First-principles data

A C atom (in C2H6In; bonded to 3 H and In; one of 2 alike) of the adsorbed product of the step O-H* + InMe3 → O-InMe2* + CH4 on OH-terminated m-HfO₂(1̄11) (terminal OH: 2.3 nm⁻², bridging OH: 2.3 nm⁻²) (adsorbate coverage of 0.76 per nm²) was studied in r2SCAN on r2SCAN+rVV10 geometries (remark: the product may have lower forms), where its Bader charge of C (ground state) equals -0.35 e, its Bader charge of C (with the core hole, counting its charge) equals -1.20 e, its adsorbate's gain of Bader electrons with the core hole (which overstates the charge transfer) equals 0.14 and its range of the initial-state C 1s shifts over the like atoms (highest less lowest) equals 0.16 eV.
The reaction Ge-Ge + H2 → Ge-H + H-Ge of one molecule with one Ge-Ge bond in amorphous GeSe network (averaged over 3 representative bonds) was studied in r2SCAN+rVV10 (remark: barely checked against measurements; a learned potential made the glass; probably about 0.2 eV too low, to judge by coupled cluster on molecules; many such bonds gave no path; a higher saddle may lie on the way; at some sites it includes a lasting rearrangement of the glass), where its transition-state energy (relative to the free gas and the empty glass) equals 1.37 eV.
Within GGA-PBEsol, polar orthorhombic (Pca21) HfO₂ with Ag on 6.25% of the cation sites and compensating vacancies on 4.69% of the O sites (σ = 0, single SQS configuration, Hf₃₀Ag₂O₆₁) (remark: not checked against measurements) is found to have a mean optical permittivity of 5.14.
Within HSE06 on r2SCAN geometries, an O atom (bonded to 1 In, 1 Ga and 1 Zn at 1.86 to 2.04 Å) in amorphous oxide with a metal composition of In:Ga:Zn = 3:2:1 (melt-quench model no. 5, without defects) (remark: such values missed their lab check; a learned potential made the glass) is found to have a quadrupole coupling C_Q of ¹⁷O of 4.12 MHz.
Within G0W0@ωB97X-D3(BJ)//ωB97X-D3(BJ), gaseous RuCpH(CO) (name: carbonyl(cyclopentadienyl)hydridoruthenium) (remark: not checked against measurements) is found to have a binding energy of occupied level 1 (counted from the highest, with levels of like energy grouped) of 7.7 eV, a binding energy of occupied level 2 (counted from the highest, with levels of like energy grouped) of 8.4 eV, a binding energy of occupied level 3 (counted from the highest, with levels of like energy grouped) of 8.7 eV, a binding energy of occupied level 4 (counted from the highest, with levels of like energy grouped) of 9.7 eV, a binding energy of occupied level 5 (counted from the highest, with levels of like energy grouped) of 10.3 eV and a binding energy of occupied level 6 (counted from the highest, with levels of like energy grouped) of 10.9 eV.
the aqueous-phase reaction between S(O)₂(OH)(OOH) and SiH(OH)(GeH₃)₂ forming H₂SO₄ and SiH(OH)(GeH₃)(OGeH₃) (undissociated species, c = 1 mol/L, pure H2O as implicit solvent only) was studied in LC-ωPBE-D3(BJ)/SMD//B3LYP-D4 (remark: checked against only a few measurements), where its Gibbs energy of reaction at 25 °C equals -474.9 kJ/mol.
Within r²SCAN, an Pd atom occupying an Ir site in amorphous Ir₄₅Ta₅₅ (sample mean, one value per site) (remark: not checked against measurements; a learned potential made the glass; only 2 sites gave a value; sites were chosen for an easy hop of the host's atom) is found to have a binding energy to a neighbouring Ir vacancy (positive if they attract) of -0.02 eV and a barrier to hop into a neighbouring Ir vacancy of 0.84 eV.
the reactant complex of the gas-phase protolysis In(CH3)(NH2)2 + NH3 → In(NH2)3 + CH4 (singlet) was studied in ωB97X-D3(BJ), where its In-C distance (bond that the reaction breaks) equals 2.14 Å, its In-C Mayer bond order (bond that the reaction breaks) equals 1.05, its H-N distance (bond that the reaction breaks) equals 1.01 Å, its H-N Mayer bond order (bond that the reaction breaks) equals 0.97, its In-N distance (bond that the reaction forms) equals 2.36 Å and its In-N Mayer bond order (bond that the reaction forms) equals 0.32.
Within RPBE on r2SCAN geometries, Ca migration by the vacancy mechanism in RhSi [Pnma] (on Si's site, paired with a vacancy of Si, axes b < a < c) (remark: not checked against measurements; an upper bound; activation energies built on it missed their lab check) is found to have a migration barrier (along [010]) of 1.84 eV, a upper bound on the migration barrier (in all three dimensions) of 2.42 eV and a top of the highest hop in which the guest moves (above the lowest guest-vacancy pair) of 0.46 eV.
Within DD-PBE0 on HSE06 geometries, the Hᵢ-Y_La complex in hexagonal lanthanum sesquioxide (charge 0, spin 1/2, about Cs symmetry, nucleus: O with 4 La at 2.36 to 2.43 Å and 1 H at 2.46 Å, 2.46 Å from the atom with the most spin, mean of 2 alike) (remark: this charge is never the stable one) is found to have an isotropic ¹⁷O hyperfine coupling a of -12.1 MHz, an axial ¹⁷O hyperfine coupling b (A∥ = a + 2b) of -10.5 MHz, a quadrupole coupling eQVzz/h of ¹⁷O of -0.52 MHz and a net spin on the atom (in its Voronoi cell) of 0.059 electrons.
One impact of a neutral 50 eV Ar atom on amorphous SiO2 with 4.1 Si-CH3 per nm² (incident along the normal, on a line that passes 0.98 Å from H 1.2 Å above the top and 1.54 Å from H 1.4 Å above the top, slab at 0 K, at the moment of the greatest force on the projectile) was studied in r²SCAN (remark: not checked against measurements; one trajectory, not a mean; a learned potential made the glass), where its potential energy (relative to the slab at rest and the projectile far away) equals 10.43 eV.
Within rev-vdW-DF2, C at a subsurface interstitial site of Mo(111) (1.9 × 10¹⁴ C atoms/cm², most stable position in the 2.15–4.3 Å depth range) is found to have a vibrational frequency of C in the fixed host (lowest of three modes) of 510 cm⁻¹, a vibrational frequency of C in the fixed host (middle of three modes) of 514 cm⁻¹ and a vibrational frequency of C in the fixed host (highest of three modes) of 880 cm⁻¹.
the bond-breaking step CH₃CH₂I* → CH₂CH₂I* + H* on iodine-precovered rhodium (111), 5.0 I nm⁻² (in-plane cell area 1.01 nm²) was studied in harmonic transition-state theory on RPBE//rev-vdW-DF2 (remark: the reactant is unbound in this method, so this means little), where its log10 of the forward rate constant in s⁻¹ (200 °C) equals -4.3, its log10 of the forward rate constant in s⁻¹ (300 °C) equals -1.4 and its log10 of the forward rate constant in s⁻¹ (400 °C) equals 0.6.
Within LC-ωPBE, regular Si–N bond, near-interface, Si₃N₄ on Al₀.₂₅Ga₀.₇₅N polar faces (1.1 Å into the amorphous Si3N4 from interface 2, the N face, (000-1), of Al0.25Ga0.75N against Si3N4, total charge 0, reaction: among the atoms of Si-N + a free H atom, a step that forms N-H) (remark: one path at one site in one model; a more direct path may be much lower; an end point may not be fully relaxed; more than one step, with one saddle converged; not checked against measurements) is found to have an energy of the transition state relative to the neutral site alone and a free H atom of -0.10 eV.
Within PBEsol on r2SCAN geometries, one impact of a neutral 75 eV Ar atom on reconstructed β-Si₃N₄(0001) surface, free of adsorbates (incident along the normal, aimed at a point 0.1 Å from the highest Si atom, on a line that passes 0.10 Å from Si 0.6 Å below the top and 1.66 Å from N at the top, slab at 0 K, at the moment of the greatest force on the projectile) (remark: not checked against measurements; one trajectory, not a mean) is found to have a potential energy (relative to the slab at rest and the projectile far away) of 36.53 eV.
Mo_Si near the interface of monolayer MoS₂ capped with amorphous SiO₂ (interface 2, depth 4.2 Å into a-SiO₂, 4 oxygen neighbors) was studied in HISS (remark: one site in one model; shallow levels aren't counted), where its stable charge with the Fermi level at the VBM of monolayer MoS2 equals 1 e and its stable charge with the Fermi level at the CBM of monolayer MoS2 equals 0.00 e.
A Ga atom (bonded to 4 O; 3.78 Å from the defect) at an O vacancy with one H 2.6 Å away (charge -1; as H on metal; the missing O was bonded to 3 In and 1 Ga; the metals nearest to the vacant site are In at 1.7 Å, Ga at 2.2 Å, In at 2.2 Å, Ga at 2.5 Å and Ga at 3.5 Å) in amorphous In-Ga mixed oxide with a molar In-to-Ga ratio of 2:1 was studied in HSE06 on r2SCAN geometries (remark: such values missed their lab check; a learned potential made the glass; metals trap two of the electrons, and in HSE06 such forms are almost never as stable as charge +1), where its quadrupole coupling C_Q of ⁷¹Ga equals 18.1 MHz.
Within r2SCAN+rVV10 with HSE06 band edges, P_Ge in triclinic Ge₄Se₃S [P1̄] (ordered alloy, 2i site, 1 S + 2 Se nearest neighbours at a mean 2.53 Å, under the growth conditions most favourable to the defect, Δμ_P = -0.09 eV, Δμ_Ge = 0 eV) (remark: not checked against measurements) is found to have a formation energy with Fermi level at valence band top (charge +1) of 0.52 eV, a formation energy with Fermi level at valence band top (charge -1) of 2.22 eV and a formation energy with Fermi level in mid gap of 1.25 eV.
Within HSE06 on r2SCAN geometries, an In atom (bonded to 4 O at 2.05 to 2.10 Å) in amorphous In-Zn mixed oxide with a molar In-to-Zn ratio of 1:2 (melt-quench model no. 5, without defects) (remark: such values missed their lab check, which had only other elements; a learned potential made the glass) is found to have a quadrupole coupling C_Q of ¹¹⁵In of -223 MHz.
S on Si's site next to Se on Si's site in diamond cubic Si [Fd-3m] (net spin 0 μB at charge +2 and 1 μB at charge +1) was studied in r²SCAN, where its mass-weighted displacement ΔQ between the charge states (+2/+1) equals 0.55 amu^½ Å and its largest displacement of an atom between the charge states (+2/+1) equals 0.02 Å.
Within HSE, S on O's site next to a vacancy of O in wurtzite ZnO [P63mc] (net spin 1 μB at charge +1 and 0 μB at charge 0) (remark: one charge is never the lowest (negative U)) is found to have a transition level above valence band (+1/0) of 1.40 eV and a transition level below conduction band (+1/0) of 1.15 eV.
Within transition-state theory with Eckart tunneling on ωB97M-V//ωB97X-D3(BJ), the gas-phase protonolysis Hf(N(CH₃)₂)4 + N₂H₄ → Hf(N(CH₃)₂)3(NH₂NH) + HN(CH₃)₂ (remark: this method missed its lab check on rates; overstated, as the saddle lies below the reactants) is found to have a log10 of the reaction probability per collision (100 °C, high-pressure limit) of -3.8, a log10 of the reaction probability per collision (200 °C, high-pressure limit) of -4.3, a log10 of the reaction probability per collision (300 °C, high-pressure limit) of -4.6 and a log10 of the reaction probability per collision (400 °C, high-pressure limit) of -4.7.
The reaction W-O + H2 → W-H + H-O of one molecule with one W-O bond in amorphous WO₃ network (at one 1.7 Å bond picked for a low product, with the attacked W bonded to 4 O, and the leaving O to 1 W) was studied in r2SCAN+rVV10 (remark: a learned potential made the glass; its cells are open ones, with large voids), where its computed gap of the cell at Γ (before the molecule comes) equals 2.69 eV and its computed gap of the cell at Γ (with the molecule beside it, before it reacts) equals 2.70 eV.
An In atom (neighbours O at 2.10, 2.12, 2.13, 2.13 and 2.20 Å; nearest metal Ga at 2.95 Å; 2.36 Å from the defect) at an O vacancy (charge +2; the missing O was bonded to 1 In and 2 Ga; nearest metals Ga at 1.9 Å, Ga at 2.1 Å, In at 2.4 Å, In at 3.4 Å and In at 3.6 Å) in amorphous In-Ga mixed oxide with a molar In-to-Ga ratio of 1:1 was studied in LAK on r2SCAN geometries (remark: such values missed their lab check, which had only other elements; a learned potential made the glass; the sign means little, as η is near 1), where its quadrupole coupling C_Q of ¹¹⁵In equals 202 MHz and its field-gradient asymmetry η equals 0.94.
Within HSE, a regular near-interfacial C-C bond in SiO₂-on-4H-SiC model 4 (polar basal planes) (1.1 Å into the 4H-SiC from interface 1, the Si face, (0001), of 4H-SiC against SiO2, total charge 0, reaction: C-C + HCl → C-Cl + H-C) (remark: one path at one site in one model; the climb out of an intermediate well exceeds this barrier; more than one step, with one saddle converged; not checked against measurements) is found to have a reverse barrier of 0.14 eV.
The reaction H2O → OH* + H* (dissociative adsorption) on clean Co(0001) (A = 0.84 nm² per surface cell) was studied in r2SCAN+rVV10 (remark: this method missed its lab check on barriers), where its activation barrier (from the adsorbed state) equals 0.74 eV, its transition-state energy (relative to the separated reactants) equals 0.20 eV and its reverse barrier equals 1.65 eV.
tetragonal (P42/nmc) HfO2 with Mg on 3.12% of the cation sites, compensating vacancies on 1.56% of the O sites and uncompensated vacancies on 3.12% of the O sites (stress-free, one quasi-random Hf31MgO61 cell) was studied in r2SCAN+rVV10 (remark: the tetragonal cell is distorted, and is tetragonal only on average; the atoms moved further after the cell was relaxed, which leaves some stress), where its effective coordination number of Mg equals 4.9, its mean bond length of Mg equals 2.072 Å, its effective coordination number of Hf equals 6.4, its mean bond length of Hf equals 2.129 Å, its effective coordination number of O equals 3.4 and its mean bond length of O equals 2.130 Å.
A Ge dangling bond (backed by two Si and one Ge) (charge 0; spin moment 1 μB; 0.9 Å into the Si0.5Ge0.5 from the interface; nearest its centre are Ge at 0.0 Å, Si at 2.4 Å and Si at 2.4 Å) in a stack of SiO2 on relaxed Si0.5Ge0.5(001) was studied in PBEsol on HSE06 geometries (remark: atoms' shifts narrowly missed their lab check; one small model of the interface; the alloy is an ordered stand-in), where its initial-state O 1s binding-energy shift caused by the defect (one atom 3.6 Å from the defect's centre) equals -0.01 eV, its initial-state Si 2p binding-energy shift caused by the defect (one atom 3.7 Å from the defect's centre) equals 0.00 eV, its initial-state Ge 2p binding-energy shift caused by the defect (one atom 3.9 Å from the defect's centre) equals -0.01 eV, its initial-state Si 2p binding-energy shift caused by the defect (mean over 2 atoms 3.9 Å from the defect's centre) equals 0.00 eV, its initial-state Si 2p binding-energy shift caused by the defect (one atom 4.0 Å from the defect's centre) equals 0.01 eV and its initial-state Ge 2p binding-energy shift caused by the defect (one atom 4.0 Å from the defect's centre) equals 0.01 eV.
An O atom (bonded to 4 Zn at 1.94 to 1.97 Å) in amorphous Ga-Zn oxide (Ga:Zn = 1:5) (defect-free, quenched sample 3) was studied in r²SCAN (remark: such values missed their lab check; a learned potential made the glass), where its quadrupole coupling C_Q of ¹⁷O equals 1.71 MHz and its field-gradient asymmetry η equals 0.71.
Bᵢ in cubic tungsten mononitride (WN) [Pm3̄m] (in 1 bar B₂H₆ + 1 bar H₂, provided no compound precipitates) was studied in r²SCAN (remark: not checked against measurements; beyond the dilute limit, so only a formal value), where its log10 of the solubility in B atoms per host atom (100 °C) equals 8.6, its log10 of the solubility in B atoms per host atom (400 °C) equals 6.6 and its log10 of the solubility in B atoms per host atom (800 °C) equals 5.8.
gaseous AsH(NEt2)2 (name: bis(diethylamino)arsine) was studied in binary-encounter-Bethe (BEB) theory on Hartree-Fock orbitals with an ωB97M-V threshold (remark: this method missed its lab check), where its peak total electron-impact ionization cross section equals 29.7 Å².
The Fe_Ga-F_O complex in monoclinic gallium sesquioxide (charge 0, spin 2, on the O site with 3 Ga at a mean 1.91 Å and the Ga site with 6 O at a mean 2.00 Å, about C1 symmetry, nucleus: O with 2 Ga at 1.80 to 1.90 Å and 1 Fe at 2.06 Å, 2.06 Å from the atom with the most spin) was studied in r2SCAN on HSE06 geometries (remark: in a test radical the isotropic part was over 25% off the all-electron value), where its isotropic ¹⁷O hyperfine coupling a equals -12.9 MHz and its axial ¹⁷O hyperfine coupling b (A∥ = a + 2b) equals -1.88 MHz.